First-principles data

crystal, symmetry, system, method, remark, result
ordered Hf0.5Zr0.5O2, "Pc, #7", "C replacing O, polar orthorhombic phase, Hf and Zr in alternate (001) planes, charge +2, at a 4-fold site of O, C1 symmetry", RPBE at r2SCAN's lattice, -, mean distance from C to 2 O neighbours (for the defect's C) 1.490 Å
the aqueous reaction HF + Zn(OH)(OSn(OH)3)(H2O)2 → SnF(OH)3 + Zn(OH)2(H2O)2, -, "undissociated molecules at 1 mol/L in pure water, no explicit solvent", PBE0-D3(BJ)/SMD//B3LYP-D4, checked against only a few measurements; the continuum hydrates HF too weakly, Gibbs energy of reaction at 25 °C -21.2 kJ/mol
Cu (copper), "Fm-3m, #225", "randomly located oxygen interstitial defects (O_i), 12.0 per 100 lattice sites", DFT (PBEsol), -, shortest distance from O to the nearest O 2.54 Å; shortest distance from O to the nearest Cu 1.85 Å; shortest distance from Cu to the nearest Cu 2.32 Å
"pair of bare Cu(111) and, as its reference, amorphous SiO2 with 4.1 OH/nm²", -, "initial uptake of HfCl4 after the inhibitor 1-hexyne (100 Pa; a full layer wherever it stays), precursor at 10 Pa", transition-state theory on optB88-vdW//r2SCAN+rVV10 (no better than guessing on published processes), "r2SCAN+rVV10 missed its lab check on sticking probabilities; first steps on ideal surfaces, not a film's selectivity; one patch of a glass that a learned potential made; the limits are for a further step that takes 1 s or no time; the slab has a lower form; this approach missed its lab check on selectivity; uptake on Cu(111) may be too low", lower limit of log10 of the uptake rate on Cu(111) over that on SiO2 (150 °C) -8.1; upper limit of log10 of the uptake rate on Cu(111) over that on SiO2 (150 °C) 0.0
reduced-density amorphous InGaZnO4 (ρ = 4.75 g cm⁻³), -, "Ga atom (bonded to 4 O at 1.81 to 1.95 Å) (the lower in coupling of 2 such), defect-free, quenched sample 4", HSE06 on r2SCAN geometries, such values missed their lab check; a learned potential made the glass, quadrupole coupling C_Q of ⁷¹Ga 23.2 MHz
ZB gallium arsenide, -, "As vacancy defect, charge 0, spin 1/2, about Cs symmetry, nucleus: Ga with 4 As at 2.45 to 2.46 Å, 4.13 Å from the atom with the most spin", PBEsol on HSE06 geometries, this charge is never the stable one, net spin on the atom (in its Voronoi cell) 0.024 electrons
"free-standing HfO2 slab (parent phase: monoclinic P21/c, orientation: (001), cation layers: 6)", -, "2×1 cell, bare, doped with 1 Al for Hf and 1 interstitial H per 53 Å² cell, dopants in the outermost cation layer", LDA on r2SCAN+rVV10 geometries, not checked against measurements, solution energy (taking up corundum and H2O and giving off monoclinic HfO2) -1.478 eV per Al; change on doping in the vacuum-level step (face near the dopants minus far face) -0.15 eV
step Si2H6* + F* → SiH3SiH2* + HF* on Mo(110) with a preadsorbed F coverage of 10.7 nm⁻², -, 1.12 nm² cell, RPBE//rev-vdW-DF2, "the layer rearranges into a higher form than its reference, and a lower one may exist; an adsorbed state may be short-lived; it may split as it lands; the layer has a lower arrangement that the search missed; a lower minimum lies just before the saddle", activation barrier from the separately adsorbed reactants 1.06 eV
"HfCp2Me2 adsorbed on hydroxylated α-Al2O3(0001), with 15.3 bridging OH per nm²", -, "coverage 0.73 per nm², intact", r2SCAN+rVV10, -, deformation energy of the surface 0.04 eV; deformation energy of the adsorbate 0.02 eV; interaction energy of the deformed adsorbate and surface -0.98 eV; nonlocal dispersion term of the adsorption energy -0.53 eV
defect complex V_O + 2 F near the heterointerface of an amorphous Al2O3 film on amorphous InGaZnO4, -, 0.2 Å into the amorphous InGaZnO4 from interface 1, DFT (r2SCAN), one site in one model; shallow levels aren't counted, stable charge with the Fermi level at the VBM of amorphous InGaZnO4 1 e; stable charge with the Fermi level at the CBM of amorphous InGaZnO4 0.00 e
Mg3Ru2, P4132, r2SCAN structure, r2SCAN + Boltzmann transport with a constant relaxation time, this method missed its lab check on Hall coefficients for a constant mean free path; the mean Hall coefficient's sign depends on the scattering that is assumed, ordinary weak-field Hall coefficient at 295 K (negative if electron-like) -0.542 ×10⁻¹⁰ m³/C
"SiMe4 adsorbed on Si(100)-(2×1), with one F on each dimer atom", -, "coverage 0.85 per nm², intact", ωB97M-V//r2SCAN+rVV10, not checked against measurements, adsorption energy (negative if bound) -0.32 eV
t-HfO2(100) (space group P42/nmc) between Ti-terminated TiN(111) electrodes in short circuit, -, "8 cation planes thick, clamped to the polar phase's lattice, pseudocubic indices, fourfold axis in the plane along the polar phase's long axis, rock-salt TiN strained to fit the film, abrupt single-domain model", r2SCAN+rVV10, not checked against measurements, out-of-plane electric field in the film (magnitude) 0.0 MV/cm
single molybdenum atom substituted into the ruthenium lattice 2.1 Å beneath the (0001) face, -, -, BEEF-vdW on rescaled rev-vdW-DF2 geometries, the same calculation in rev-vdW-DF2 missed its lab check on pure metals, "substitution energy (Mo taken from solid Mo, Ru returned to solid Ru) -0.61 eV; segregation energy (from the like site 4.2 Å deep, negative if this site is favored) -0.39 eV"
wurtzite zinc oxide, "P63mc, #186", "Li replacing Zn, charge -1, atom: O with 3 Zn at 1.92 to 1.93 Å and 1 Li at 1.98 Å, 2.0 Å from the defect", r2SCAN ΔSCF, such values missed their lab check, core-level O 1s binding-energy shift (relative to the perfect crystal) -0.97 eV; initial-state part of the O 1s shift (relative to the perfect crystal) -1.08 eV; final-state (screening) part of the O 1s shift (relative to the perfect crystal) 0.11 eV
α-cristobalite SiO2(101) with 4.9 single silanols per nm², -, "Si atom (in a molecule with no bond to the surface; bonded to H and 3 N) of intact adsorbed SiH(NMe2)3, coverage 0.61 per nm²", r2SCAN+rVV10, -, bond length Si-H 1.48 Å; shortest bond length Si-N 1.71 Å; longest bond length Si-N 1.77 Å; height above the adsorbate-free surface's top heavy atom 1.7 Å
gaseous Sn(NH2)3, -, name: triamidotin, r2SCAN-D4//ωB97X-D3(BJ), not checked against measurements; a structure keeps a stray imaginary mode, adiabatic ionization energy 6.79 eV
"Ru (isolated adatom) on HfO2 (monoclinic, bare (-111) face)", -, unreacted with the surface, r2SCAN+rVV10, this method missed its lab check; rests on an intact structure that is metastable against reacting with the surface, binding energy against the free atom (positive if bound) 2.49 eV
Al (aluminum), "Fm-3m, #225", Mg substitutional, DFT (r2SCAN), -, relaxation volume (216-site supercell) 5.6 Å³; distance from the defect atom to the nearest Al atom 2.86 Å
Cu4/W(110), -, unreacted with the surface, RPBE, the same calculation in r2SCAN+rVV10 missed its lab check, energy of the heaped or upright form less the flat-lying form 1.04 eV
NbAs (niobium arsenide), "I41md, #109", -, PBEsol on rescaled r2SCAN geometries, not checked against measurements, bulk ballistic conductance per area at 300 K (along [001]) 0.0222 ×10¹⁵ S/m²
first transition state in the aqueous cleavage of the Si-O bond of SiH(OSiH3)2-OSiH3 (a cluster model of hydrogen silsesquioxane) by water, -, "3 further explicit waters, in pure water, associative path; at this point: Si-O forms", B3LYP-D4/C-PCM, -, Si-O distance (bond to the leaving group) 1.663 Å; magnitude of the imaginary frequency 77 cm-1; Si-O distance (forming bond) 2.241 Å; angle between the forming bond and the bond to the leaving group 85 degrees
isolated neutral V–Rh atom pair, -, "lowest electronic state found, the interaction energy over the bare nuclei's repulsion", scalar-relativistic r2SCAN, not checked against measurements, screening function (0.25 Å apart) 0.177; screening function (0.3 Å apart) 0.140; screening function (0.35 Å apart) 0.109; screening function (0.4 Å apart) 0.0870; screening function (0.45 Å apart) 0.0703; screening function (0.5 Å apart) 0.0575
amorphous Ga-Zn-O with Ga:Zn = 1:5, -, "O atom (bonded to 4 Zn; 3.01 Å from the defect) at an O vacancy holding one H (charge +1; as H on metal; the missing O was bonded to 2 Ga and 1 Zn; nearest metals Ga at 1.7 Å, Zn at 1.8 Å, Ga at 3.0 Å, Zn at 3.5 Å and Zn at 3.5 Å)", HSE06 on r2SCAN geometries, such values missed their lab check; a learned potential made the glass; includes a lasting rearrangement of the glass, quadrupole coupling C_Q of ¹⁷O -1.67 MHz
SiO2 film on Si3N4, -, Si atom (bonded to 3 N at 1.76 to 2.03 Å; 3.7 Å from the defect's centre; 5.4 Å into the amorphous Si3N4 from the interface) at an N vacancy (charge -3; 5.8 Å into the amorphous Si3N4 from the interface) in a stack, HSE06 ΔSCF, atoms' shifts narrowly missed their lab check; one small model of the interface; atoms move off their sites; the frozen core made Si's shifts 12% too large in test molecules, core-level Si 2p binding-energy shift (relative to the same atom without the defect) -3.45 eV
CH3 adsorbed on the Si-terminated C54 TiSi2(111) surface, -, -, rev-vdW-DF2, -, zero-point energy change on adsorption 0.15 eV; net Bader charge on the adsorbate -0.66 e; work function change on adsorption (one adsorbate per 1.36 nm²) -0.23 eV; highest harmonic wavenumber of the adsorbate 3027 cm-1
TiN (titanium nitride), "Fm-3m, #225", interstitial B diffusion, r2SCAN+rVV10 + harmonic transition-state theory on rescaled r2SCAN geometries and vibrations, "not checked against measurements; most of the impurity would be trapped at vacancies, so a measured diffusivity would be lower", log10 of the diffusivity in m²/s (100 °C) -21.0; log10 of the diffusivity in m²/s (400 °C) -14.7; log10 of the diffusivity in m²/s (800 °C) -11.8; activation energy of diffusion (Arrhenius slope at 400 °C) 1.05 eV; log10 of the diffusion prefactor D0 in m²/s (400 °C) -6.9
gas-phase dissociative ionization e⁻ + Zr(iPr)(OMe)3 → Zr(OMe)3 + iPr⁺ + 2 e⁻, -, -, r2SCAN-D4//ωB97X-D3(BJ), not checked against measurements, thermochemical threshold energy at 0 K 9.82 eV
"initially bare β-Si3N4(10-10), after adsorbing 2.3 HF per nm²", -, 1.32 nm² cell, r2SCAN+rVV10, "a rebuilt layer, which a real surface needn't reach", shift of the vacuum level from the unmodified surface (against the potential deep in the slab) -0.29 eV
dissociative attachment process e + CHF2O → H⁻ + COF2 in the gas phase, -, parent molecule: difluoromethoxy radical, ωB97M-V//ωB97X-D3(BJ), not checked against measurements, thermochemical threshold energy at 0 K -0.56 eV
isolated neutral Ga–Pb atom pair, -, "lowest electronic state found, head-on collision, by centre-of-mass energy", scalar-relativistic Hartree-Fock, "not checked against measurements; lacks spin-orbit coupling, which matters here", distance of closest approach (at 1 eV) 2.131 Å; distance of closest approach (at 3 eV) 1.981 Å; distance of closest approach (at 10 eV) 1.724 Å; distance of closest approach (at 30 eV) 1.451 Å; distance of closest approach (at 100 eV) 1.170 Å
aqueous-phase Si–Ge bond scission in the SiGe cluster model Si(GeH3)(OH)2-GeH3 by HF in the presence of acetic acid, -, "3 further explicit waters, etchant at 1 mol/L, its parts already together, associative path", PBE0-D3(BJ)/SMD//B3LYP-D4, this method missed its lab check; the change with temperature is unreliable; ωB97M-V's barriers for Ge and SiGe are far above those from measured etch rates, "log10 of the Eyring rate per bond in s⁻¹ (80 °C, 1 mol/L of preassociated etchant) 3.1"